Compound; Symmetry; Method; Result
Y-Sc-Rh-Pd compound YScRhPd; F-43m, #216; r²SCAN; "unscreened Drude plasma energy 5.75 eV; lowest plasmon frequency 11.19 eV; plasmonic figure of merit −ε′/ε″ at 633 nm 0.49; percentage of solar radiation absorbed by an opaque slab 40 %; T_lum (film thickness 10 nm) 45 %; ⟨ε2^inter⟩ (800–2500 nm) 24"
Ca-Mg-Au-Ga compound CaMgAuGa; C2/m, #12; r²SCAN; "unscreened Drude plasma energy 4.10 eV; lowest unscreened intraband plasma energy over electric-field directions 3.83 eV; lowest plasmon frequency 11.69 eV; plasmonic figure of merit −ε′/ε″ at 633 nm 0.49; percentage of solar radiation absorbed by an opaque slab 35 %; T_lum (film thickness 10 nm) 29 %"
cerium magnesium carbide Ce6Mg23C; Fm-3m, #225; r²SCAN; "unscreened Drude plasma energy 1.69 eV; lowest plasmon frequency 10.99 eV; plasmonic figure of merit −ε′/ε″ at 633 nm 0.56; percentage of solar radiation absorbed by an opaque slab 32 %; T_lum (film thickness 10 nm) 24 %; ⟨ε2^inter⟩ (800–2500 nm) 59"
barium aluminum silicide BaAlSi; P63/mmc, #194; r²SCAN; "unscreened Drude plasma energy 3.34 eV; lowest unscreened intraband plasma energy over electric-field directions 2.24 eV; lowest plasmon frequency 11.21 eV; percentage of solar radiation absorbed by an opaque slab 61 %; T_lum (film thickness 10 nm) 38 %; hyperbolic spectral bandwidth Δ(ħω) 0.20 eV"
Fe-Rh-Pd compound Fe4Rh2Pd3; P-3m1, #164; r²SCAN; "unscreened Drude plasma energy 5.18 eV; lowest unscreened intraband plasma energy over electric-field directions 5.12 eV; plasmonic figure of merit −ε′/ε″ at 633 nm 0.06; percentage of solar radiation absorbed by an opaque slab 38 %; T_lum (film thickness 10 nm) 17 %; hyperbolic spectral bandwidth Δ(ħω) 0.00 eV"
Zr5Si3Sb; P63/mcm, #193; r²SCAN; "unscreened Drude plasma energy 2.74 eV; lowest unscreened intraband plasma energy over electric-field directions 2.15 eV; lowest plasmon frequency 17.01 eV; percentage of solar radiation absorbed by an opaque slab 46 %; T_lum (film thickness 10 nm) 26 %; hyperbolic spectral bandwidth Δ(ħω) 0.00 eV"
Ni-Rh-Pt compound NiRhPt2; P4/mmm, #123; r²SCAN; "unscreened Drude plasma energy 7.07 eV; lowest unscreened intraband plasma energy over electric-field directions 6.48 eV; plasmonic figure of merit −ε′/ε″ at 633 nm 0.71; percentage of solar radiation absorbed by an opaque slab 25 %; T_lum (film thickness 10 nm) 16 %; hyperbolic spectral bandwidth Δ(ħω) 0.00 eV"
Ir-Ga compound Ir2Ga9; Pc, #7; r²SCAN; "unscreened Drude plasma energy 2.80 eV; lowest unscreened intraband plasma energy over electric-field directions 2.27 eV; lowest plasmon frequency 15.28 eV; percentage of solar radiation absorbed by an opaque slab 43 %; T_lum (film thickness 10 nm) 15 %; hyperbolic spectral bandwidth Δ(ħω) 0.00 eV"
Ca-Cu-Al compound CaCu4Al6; P-6m2, #187; r²SCAN; "unscreened Drude plasma energy 4.78 eV; lowest unscreened intraband plasma energy over electric-field directions 4.14 eV; lowest plasmon frequency 15.45 eV; plasmonic figure of merit −ε′/ε″ at 633 nm 0.33; percentage of solar radiation absorbed by an opaque slab 32 %; T_lum (film thickness 10 nm) 17 %"
copper zinc manganese sulfide Cu2ZnMnS4; I-42m, #121; r²SCAN; "unscreened Drude plasma energy 2.50 eV; lowest unscreened intraband plasma energy over electric-field directions 2.42 eV; lowest plasmon frequency 1.71 eV; transparency bandwidth above the plasmon resonance 0.67 eV; percentage of solar radiation absorbed by an opaque slab 58 %; T_lum (film thickness 10 nm) 88 %"
Ni-Cu-In compound Ni2CuIn; Pmmn, #59; r²SCAN; "unscreened Drude plasma energy 5.59 eV; lowest unscreened intraband plasma energy over electric-field directions 4.90 eV; lowest plasmon frequency 12.79 eV; plasmonic figure of merit −ε′/ε″ at 633 nm 0.34; percentage of solar radiation absorbed by an opaque slab 38 %; T_lum (film thickness 10 nm) 30 %"
La-In-Bi compound La2InBi5; Cmmm, #65; r2SCAN+rVV10; "unscreened Drude plasma energy 4.68 eV; lowest unscreened intraband plasma energy over electric-field directions 4.27 eV; lowest plasmon frequency 12.95 eV; plasmonic figure of merit −ε′/ε″ at 633 nm 0.43; percentage of solar radiation absorbed by an opaque slab 29 %; T_lum (film thickness 10 nm) 20 %"